Simulation summary

[r²SCAN+rVV10] P21/c monoclinic HfO2 with cation-site Gd (6.25%) and anion-site F (3.12%), zero stress, one Hf30Gd2O62F2 special quasirandom structure (SQS) (remark: not checked against measurements): mean optical permittivity = 4.49
[PBEsol] t-Hf0.5Zr0.5O2 (space group P42/nmc) with 6.25% Sc on cation sites, 1.56% compensating V_O and 1.56% uncompensated V_O, each per O site, zero stress, one Hf15Zr15Sc2O62 special quasirandom structure (SQS) (remark: not checked against measurements; the tetragonal cell is distorted, and is tetragonal only on average): mean optical permittivity = 5.54
[r²SCAN+rVV10] polar orthorhombic Hf0.5Zr0.5O2 (No. 29) with 9.38% of the anions replaced by N and 4.69% of the O sites vacant to balance charge, zero stress, one Hf16Zr16O55N6 special quasirandom structure (SQS) (remark: not checked against measurements; a more distorted form of the stress-free polar phase is lower): mean optical permittivity = 5.16
[r²SCAN+rVV10] monoclinic P21/c ZrO2 co-doped with Si (6.25%) and Ce (6.25%) on the cation sublattice, zero stress, one Zr28Si2Ce2O64 special quasirandom structure (SQS) (remark: not checked against measurements; the monoclinic phase is strongly distorted): mean optical permittivity = 4.87
[r²SCAN] tetragonal (P42/nmc) Hf0.5Zr0.5O2 with Y on 12.5% of the cation sites and compensating vacancies on 3.12% of the O sites, clamped to the polar phase's (001) plane at 0% biaxial strain, in its own lowest orientation, one quasi-random Hf14Zr14Y4O62 cell (remark: not checked against measurements; the tetragonal cell is distorted, and is tetragonal only on average): mean optical permittivity = 4.72
[r²SCAN] tetragonal P42/nmc Hf0.5Zr0.5O2 with Nb substituting 12.5% of the cation sites and N substituting 6.25% of the anion sites, zero stress, one Hf14Zr14Nb4O60N4 special quasirandom structure (SQS) (remark: not checked against measurements; the tetragonal cell is distorted, and is tetragonal only on average): mean optical permittivity = 5.24
[PBEsol] tetragonal P42/nmc ZrO2 with La substituting 3.12% of the cation sites and Cl substituting 1.56% of the anion sites, zero stress, one Zr31LaO63Cl special quasirandom structure (SQS) (remark: not checked against measurements; the tetragonal cell is distorted, and is tetragonal only on average): mean optical permittivity = 5.51
[PBEsol] Hf0.5Zr0.5O2 with the monoclinic P21/c structure, Be acceptors on 9.38% of the cation sublattice, O-site vacancies (4.69%) providing charge compensation, zero stress, one Zr15Hf14Be3O61 special quasirandom structure (SQS) (remark: not checked against measurements): mean optical permittivity = 4.85
[LDA] tetragonal P42/nmc ZrO2 with Sr substituting 9.38% of the cation sites and charge-compensating vacancies on 4.69% of the O sites, zero stress, one Zr29Sr3O61 special quasirandom structure (SQS) (remark: not checked against measurements; the tetragonal cell is distorted, and is tetragonal only on average; the cell is held, and may deform if free; nearer to cubic than to tetragonal): mean optical permittivity = 5.32
[r²SCAN] scandium-doped Hf0.5Zr0.5O2 in the polar Pca2_1 phase, Sc on 6.25% of cation sites with compensating V_O on 1.56% of O sites, zero stress, one Hf15Zr15Sc2O63 special quasirandom structure (SQS) (remark: not checked against measurements): mean optical permittivity = 4.83
[r²SCAN+rVV10] polar orthorhombic (Pca21) Hf0.75Zr0.25O2, stress-free, one quasi-random Hf24Zr8O64 cell (remark: not checked against measurements): mean optical permittivity = 4.82
[r²SCAN] tetragonal P42/nmc ZrO2 with Ba substituting 9.38% of the cation sites and charge-compensating vacancies on 4.69% of the O sites, zero stress, one Zr29Ba3O61 special quasirandom structure (SQS) (remark: not checked against measurements; the tetragonal cell is distorted, and is tetragonal only on average): mean optical permittivity = 4.93